intermetallic Rh2Ni2Mg3In (space group Fmmm, no. 69) | RPA@r2SCAN | excess enthalpy over a mechanical mixture of P4/mmm RhNiMg2 and P4/mmm RhNiIn2 -50.91 meV atom⁻¹